First-principles data

| formula | space group | case | theory | strain energy Es [meV atom⁻¹] | average in-plane stress (tensile positive) [GPa] |
|---|---|---|---|---|---|
| Mg6SiSnGe | Imm2 | ε_biax = +2.4% in the (010) plane | vdW-DF-cx | 8.636 | 2.386 |